When tetragonal TiNb3V2Bi2 (space group I4mm, No. 107) is calculated with HSE06, the E_form is 0.03 eV atom⁻¹.
When cubic Ni3Ag (space group Pm-3m, No. 221) is calculated with r²SCAN, the atomic volume is 12.1 Å³/atom.
We ran GGA-PBEsol on monoclinic Co2NiSi3P6 (space group C2, No. 5) (-2.4% (010) biaxial strain) and found that its lowest zone-centre optic mode frequency (negative when imaginary) is 53.41 cm⁻¹.
We ran GW (G₀W₀@r2SCAN) on AlSb and found that its calculated minimum direct energy gap is 2.534 eV. In experiments on it, the smallest direct gap is 2.2 eV (Gamma-point gap).